Computed values

Formula	Space group	Case	Functional	Remark	Result	lab value
La₂Ti₂SiO₉	C2/m	cadmium on the titanium site (CdTi) (site 1 of 2), on 1 of 4 sublattice sites	DFT-r2SCAN	-	lattice constant a 17.09 Å; lattice constant b 5.844 Å; lattice constant c 7.715 Å; mean distance from the doped site to its 6 nearest neighbours 2.134 Å; change in volume per atom 2.626 %	-
RbTlO	C2/m	(1 1 0) surface plane, 10.6 Å thick	DFT-r2SCAN	-	ionization energy 2.96 eV	-
VPt3	Pm-3m	-	DFT-PBEsol	-	density of states within about 0.4 eV of the Fermi level 1.012 states/eV per atom; spin polarisation near the Fermi level 67.04 %; largest spin moment on one atom 1.403 μB	VPt3 (phase not stated): ordered moment = 1 μB (for V, 1.7 K, atomically ordered)
La₈PtAu₂	C2/m	-	DFT-r2SCAN	-	formation energy -0.57 eV per atom	-
AgCu₂PS₄	Pmn2₁	antimony on the sulfur site (SbS) (site 1 of 3), on 1 of 16 sublattice sites	DFT-PBEsol	doubtful	net spin moment of the cell 0.482 μB; largest spin moment on one atom 0.077 μB	-
NiCuS₄	-	two-dimensional structure	DFT-HSE06	-	density of states within about 0.4 eV of the Fermi level 0.312 states/eV per atom	-
LaCoNiP₂	I4̄m2	(1 0 0) surface plane, 5.7 Å thick	DFT-r2SCAN	-	density of states within about 0.2 eV of the Fermi level 0.425 states/eV per atom; spin polarisation near the Fermi level -9.01 %	-
Mg2Pd5Au5	C2/m	neutral Mg-on-Pd antisite (next to 6 Au, 2 Mg and 4 Pd), 36-atom cell	DFT-HSE06	-	density of states within about 0.4 eV of the Fermi level 0.249 states/eV per atom	-